crystal  space group  system  functional  remark  result
CuZrP2  P4/nmm  (100) surface, 3.6 Å film  DFT-PBEsol  -  workfunction 4.5 eV
CdHgZn6Se8  P-42m, no. 111  neutral cadmium self-interstitial (Cd_i), supercell of 32 atoms  PBEsol0  doubtful  theoretical largest spacing between adjacent energy levels near the Fermi level 0.823 eV
RuRhNi2  I-4m2  (100) surface, 7.2 Å film  BLYP  -  workfunction 4.4 eV
VOF  P41212, no. 92  (001) surface, 9.1 Å thick layer  HSE12  doubtful: this k-mesh is coarse for a metal  IP 5.8 eV
Ge3Si5  P2/m  Sb substituting for Si (site 3 of 5), 1 in 20  DFT-r2SCAN  -  ΔE_sub 1.0 eV
Pt2In3  P-3m1, no. 164  tantalum replacing indium (TaIn) (6-fold site), substitution level 1/18  PET-MAD-S 1.6 (machine-learned potential)  -  ΔE_sub 0.8 eV
Ta2WCu  P4/mmm, no. 123  (110) surface, 11.5 Å thick layer  DFT-HSE06  doubtful  mean density of states in a window of roughly ±0.2 eV centred on E_F 0.588 states/eV per atom
Mg3Cd3Se2Te4  P3m1, no. 156  zinc replacing magnesium (ZnMg) (site 2 of 3), substitution level 1/9  DFT-r2SCAN  -  theoretical largest spacing between adjacent energy levels near the Fermi level 1.444 eV; theoretical energy separation between the highest filled and lowest empty states 1.444 eV
Pt4Sn  Imma, no. 74  (001) surface, 22.0 Å thick layer  DFT (LDA)  doubtful: it includes the strain energy of another functional's geometry  γ_surf 2.0 J/m²
Co2ZrGe2  I4/mmm, no. 139  (100) surface, 5.7 Å thick layer  r2SCAN+rVV10  -  mean density of states in a window of roughly ±0.2 eV centred on E_F 0.948 states/eV per atom
Ti2Ni2AlBi  I-42d, no. 122  -  r2SCAN+rVV10  -  theoretical largest spacing between adjacent energy levels near the Fermi level 0.598 eV; theoretical energy separation between the highest filled and lowest empty states 0.598 eV
La2Pt2In  P4/mbm, no. 127  -  PET-MAD-S 1.6 (machine-learned potential)  -  compression modulus 83 GPa
SrMg11Pt  C2/m, no. 12  calcium replacing strontium (CaSr), substitution level 1/4  DFT-HSE06  -  ΔE_sub 0.1 eV
β-Ni2P2O7  -  (110) surface, 5.0 Å thick layer  DFT-PBEsol  not the ground state  γ_surf 0.6 J/m²
Ru2CoNi  R-3m, no. 166  -  MACE-MPA-0 (machine-learned potential)  -  formation energy per atom 0.2 eV/atom
SrPtCuAl5  Imm2  (010) surface, 18.2 Å film  DFT-r2SCAN  -  mean density of states in a window of roughly ±0.2 eV centred on E_F 0.285 states/eV per atom
WCo2Ni  -  slab cut parallel to the (100) plane, ~9 Å slab cut parallel to {110} of the tetragonal parent structure, with Fe occupying the outermost Co sites  DFT (LDA)  -  workfunction 4.7 eV
In5Al3As8  R3m  Si substituting for Al (site 1 of 3), 1 in 9  DFT-r2SCAN  doubtful  net spin magnetization integrated over the cell 0.375 μB; maximum site-projected spin moment 0.074 μB
Zn4SSe3  P-4m2  Te substituting for Se (site 2 of 2), 1 in 12  GW (G₀W₀@r2SCAN)  -  theoretical largest spacing between adjacent energy levels near the Fermi level 2.464 eV; theoretical energy separation between the highest filled and lowest empty states 2.464 eV
CsRb3Pd2H4  Amm2, no. 38  -  DFT-PBEsol  -  volume per atom 24 Å³ per atom
UTcC2  Pnma  (001) surface, 5.5 Å film  DFT-HSE06  -  mean density of states in a window of roughly ±0.2 eV centred on E_F 0.538 states/eV per atom
CuPbAsO4  P-1  neutral O interstitial, 28-atom cell  DFT-r2SCAN  -  net spin magnetization integrated over the cell 2 μB; maximum site-projected spin moment 0.603 μB
HfPd2Au6  C2/m, no. 12  (001) surface, 12.3 Å thick layer  TM  -  mean density of states in a window of roughly ±0.2 eV centred on E_F 0.377 states/eV per atom
Cs2KRbMg2Cd2Sb4  Fmm2, no. 42  -  BEEF-vdW  -  formation energy per atom -0.5 eV/atom